Formula & Space group & Case & Method & Result \\
\hline
LaIrP & No. 109 & - & PBEsol & volume 20.1 Å³/atom \\
CoNi$_3$ & No. 194 & (0001) facet, 4.0 Å thick film & LDA & work function 5.31 eV \\